Computed values

| crystal | system | theory | remark | ¹⁷O quadrupole coupling constant (C_Q) [MHz] |
|---|---|---|---|---|
| a-InGaZnO (In:Ga:Zn = 2:3:1) | O atom (bonded to 2 In and 1 Ga; 3.68 Å from the defect) at an O vacancy (charge +2; the missing O was bonded to 1 In and 2 Ga; nearest metals In at 2.1 Å, Ga at 2.3 Å, Ga at 2.5 Å, Ga at 2.6 Å and Ga at 3.5 Å) | HSE06 on r²SCAN geometries | such values missed their lab check; a learned potential made the glass | 5.28 |